compound & symmetry & case & method & remark & result \\
\hline
Mg substituted at the Zr position in non-crystalline Cu50Zr50 & - & site-averaged & PBEsol on r2SCAN geometries & the same calculation in r2SCAN missed its lab check; a learned potential made the glass; only 1 site gave a value; sites were chosen for an easy hop of the host's atom & activation energy of the vacancy hop relative to Zr's own (barrier difference less binding) 0.18 eV \\
RuSi & Pm-3m & Ag on Ru's site & r²SCAN & not checked against measurements; may not be converged with the cell's size & solution energy (against bulk Ag and bulk Ru) 4.22 eV \\